orthorhombic LaAuGaAl₂ in Imm2, no. 44 by LDA (remark: doubtful: it includes the strain energy of another functional's geometry) => formation energy per atom -0.68 eV per atom
tetragonal YHfNb₂Ge₂ in P4mm, no. 99 by BEEF-vdW => formation energy per atom -0.57 eV per atom
tetragonal Na₂BaSrSb₂ in P4̄m2, no. 115 by SCAN+rVV10 => formation energy per atom -0.88 eV per atom
hexagonal La₃CuGeSe₇ in P6₃, no. 173 by r2SCAN => formation energy per atom -1.64 eV per atom
rhombohedral Zr₆AlN in R3̄, no. 148 by LDA => formation energy per atom -0.65 eV per atom
tetragonal Rb₂TeBr₆ in I4/m, no. 87 by PBEsol => formation energy per atom -1.20 eV per atom
triclinic ordered MgSb₁.₂₅As₀.₇₅ in P1, no. 1 by r2SCAN => formation energy per atom -0.28 eV per atom
NiPbF6 in R-3 by LDA (remark: doubtful: it includes the strain energy of another functional's geometry) => formation energy per atom -1.96 eV per atom
rhombohedral ordered Mg₀.₈Zn₀.₂Te in R3m, no. 160 by PET-MAD-S 1.6 (machine-learned potential) => formation energy per atom -0.98 eV per atom
monoclinic W₂Ti₂Si₃Ge in Pm, no. 6 by PET-OMAD-S (machine-learned potential) => formation energy per atom -0.31 eV per atom
cubic PtPdSi in F4̄3m, no. 216 by r2SCAN => formation energy per atom -0.72 eV per atom
rhombohedral Ga₃Al₂P₃Sb₂ in R3m, no. 160 by PET-OMAD-S (machine-learned potential) => formation energy per atom -0.26 eV per atom
Sn2Ge9C in P3m1 by PBEsol => formation energy per atom 0.30 eV per atom
Zn3STe2 in Imm2 by PBEsol => formation energy per atom -0.51 eV per atom
Y3SeS2F3 in R32 by HSE06 => formation energy per atom -3.15 eV per atom
hexagonal CuZnIn₂ in P6₃/mmc, no. 194 by HSE06 => formation energy per atom 0.07 eV per atom
La2Cu in I4/mcm by LDA (remark: doubtful: it relaxed to a cell whose proportions differ from the given one's by over 8%) => formation energy per atom -0.04 eV per atom
trigonal FeCu₃C₆N₆ in P3̄1m, no. 162 by vdW-DF-cx (remark: doubtful: it includes the strain energy of another functional's geometry) => formation energy per atom 0.34 eV per atom
Na4BaSb2 in R-3m by HSE06 => formation energy per atom -0.71 eV per atom
monoclinic Sb₂SO₆ in C2/c, no. 15 by AM05 (remark: doubtful: it includes the strain energy of another functional's geometry) => formation energy per atom -1.27 eV per atom
monoclinic Cu₃Ga₂ in C2/m, no. 12 by HSE06 (remark: doubtful: it includes the strain energy of another functional's geometry) => formation energy per atom -0.08 eV per atom
CrSbF6 in R-3 by HSE06 (remark: doubtful: it relaxed to a cell whose proportions differ from the given one's by over 8%) => formation energy per atom -2.64 eV per atom
Ga5P4Sb in R3m by vdW-DF-C09 (remark: doubtful: it includes the strain energy of another functional's geometry) => formation energy per atom -0.27 eV per atom
tetragonal YAu₅As in P4/mmm, no. 123 by r2SCAN => formation energy per atom -0.30 eV per atom
Zr3Ru6Sn2Ge in Immm by r²SCAN-L => formation energy per atom -0.59 eV per atom
cubic Y₃AlN in Pm3̄m, no. 221 by BLYP => formation energy per atom -1.09 eV per atom
tetragonal ScPt₂Ga in P4/mmm, no. 123 by PBEsol => formation energy per atom -0.95 eV per atom
tetragonal Ti₂ZnIn in P4/mmm, no. 123 by r2SCAN => formation energy per atom -0.23 eV per atom
Cs2KNb3O9 in P3m1 by LAK (remark: doubtful: it includes the strain energy of another functional's geometry) => formation energy per atom -2.73 eV per atom
tetragonal Ti₃Mo₂Ni in P4/mmm, no. 123 by LDA => formation energy per atom -0.23 eV per atom
trigonal ordered ZnSe₀.₅Te₀.₅ in P3m1, no. 156 by PBEsol+D3 => formation energy per atom -0.47 eV per atom
YSc4GaN6 in P-3m1 by LDA => formation energy per atom -1.90 eV per atom